Calculations on the reaction Ru(tmm)(CO)3 → Ru(tmm)(CO)2* + CO (Ru(tmm)(CO)3 = tricarbonyl(trimethylenemethane)ruthenium) on α-cristobalite SiO2(101) with 4.9 NH2 per nm² (1.63 nm² cell, gas at 10 Pa) with transition-state theory on HSE06-D3(BJ)//r²SCAN+rVV10 (remark: r2SCAN+rVV10 missed its lab check on sticking probabilities; a lower path may exist; the slab has a lower form; the surface is metastable, as it has a lower form) yield an Arrhenius activation energy Ea with the adsorbed state as initial state, T = 250 °C of 1.62 eV, a log10(k/s⁻¹) from the adsorbed state at 250 °C of -2.5, a base-10 logarithm of the reverse rate coefficient in s⁻¹ at 250 °C of 4.9 and a log10 of the reactive sticking probability at 250 °C of -14.7.
Calculations on the reaction MoF6 → MoF4* + F* + F* at a full inhibitor layer of pyridine (bound by pyridine → C5H4N* + ½ H2; 4.6 per nm²) on bare molybdenum(110) (1.54 nm² supercell, gas pressure 10 Pa) with transition-state theory on rev-vdW-DF2//r²SCAN+rVV10 (remark: not checked against measurements; each molecule is taken to wait as the bound ion; from a constrained structure, not a true saddle; the adsorbed precursor is ionized, so this holds only at about one per cell; the inhibitors move aside, over an unknown barrier; the top may be a constrained point on the way into the layer; with estimated vibrations) yield an Arrhenius activation energy Ea with the adsorbed state as initial state, T = 400 °C of 1.00 eV, a log10(k/s⁻¹) from the adsorbed state at 400 °C of 4.6 and a base-10 logarithm of the per-site forward rate in s⁻¹ at 400 °C, assuming no reverse reaction of 4.0.
Calculations on the reaction O-H* + MoCl5 → O-MoCl4* + HCl (with that O pulled off the surface) on hydroxylated m-HfO2(-111) (2.3 terminal OH/nm², 2.3 bridging OH/nm²) (1.31 nm² supercell, gas pressure 10 Pa) with transition-state theory on optB88-vdW//r²SCAN+rVV10 (remark: r2SCAN+rVV10 missed its lab check on sticking probabilities; a lower path may exist; includes a rearrangement of the surface; other bonds change too; with estimated vibrations) yield an Arrhenius activation energy Ea with the adsorbed state as initial state, T = 250 °C of 1.31 eV and a log10(k/s⁻¹) from the adsorbed state at 250 °C of 0.4.
Calculations on the reaction [C4H9S]* + ZrCp(NMe2)3 → NMe2* + [C4H9S]Zr(C5H5)(NMe2)2 (ZrCp(NMe2)3 = (cyclopentadienyl)tris(dimethylamido)zirconium) at a full inhibitor layer of butanethiol (bound by BuSH → C4H9S* + ½ H2; 5.6 per nm²), less one molecule per cell, on clean TiN(100) (1.78 nm² supercell, gas pressure 10 Pa) with transition-state theory on rev-vdW-DF2//r²SCAN+rVV10 (remark: not checked against measurements; from a constrained structure, not a true saddle; its electronic state is in doubt; the reference layer relaxed to a lower form; with estimated vibrations) yield an Arrhenius activation energy Ea with the adsorbed state as initial state, T = 250 °C of 4.90 eV and a log10(k/s⁻¹) from the adsorbed state at 250 °C of -39.2.